Simulation summary

Q: What does HSE give for CuPN₂ [I4̄2d]?
A: The energy of formation is -0.26 eV per atom.

Task: estimate the HSE result for ZnMoN₂ [P6₃/mmc].
Answer: energy of formation -0.30 eV per atom